SnO2 (P63/mmc) / LDA+U / mean electron mass: 0.23 m_e; vs expt.: SnO2 (P42/mnm): electron mass 0.3 m_e (density-of-states)
ordered Hf₀.₇₅Zr₀.₂₅O₂ (I4̄2m, tetragonal) / DFT-r2SCAN / mean electron mass: 0.91 m_e
C₆Al₂Cl₁₀N₂S₄ (P1̄, triclinic), at 3 GPa / r2SCAN+rVV10 (remark: doubtful) / mean electron mass: 2.29 m_e
Ca₃SnF₂ (Cmcm, orthorhombic), at 2 GPa / DFT-r2SCAN (remark: doubtful) / mean electron mass: 0.71 m_e
Cd₃S₂Se (R3m, rhombohedral) / HSE12s / mean electron mass: 0.15 m_e
NaBiTi₂O₆ (C2/c, monoclinic) / AM05 / mean electron mass: 2.60 m_e
Cs3SbO4 (Imm2) / DFT-HSE06 / mean electron mass: 0.42 m_e
Pb₄CdTe₅ (C2/m, monoclinic) / DFT-r2SCAN / mean electron mass: 0.15 m_e
4H-ZnS, +5.4% shear strain between [0001] and [1-100] / DFT-PBEsol / mean electron mass: 0.17 m_e; vs expt.: unstrained ZnS (phase not stated): electron mass 0.27 m_e
CaPb₂Te₃ (P3̄m1, trigonal) / GLLB-SC / mean electron mass: 0.21 m_e
GaNbO₄ (C2/m, monoclinic), +1.5% uniaxial strain along [100], other dimensions held / DFT-r2SCAN / mean electron mass: 1.87 m_e
MgCd2HgS4 (I-42m), +1.6% uniaxial strain along [100] / vdW-DF3-opt2 / mean electron mass: 0.13 m_e
NaMgYI₆ (P312, trigonal) / DFT-PBEsol / mean electron mass: 0.63 m_e
Li₂SiF₆ (P321, trigonal), on the lattice of Li2GeF6 / DFT-HSE06 / mean electron mass: 0.65 m_e
BeHg₃S₄ (I4̄2m, tetragonal) / DFT-HSE06 / mean electron mass: 0.14 m_e
RbKHfCl6 (I-4) / DFT-PBEsol (remark: doubtful) / mean electron mass: 1.95 m_e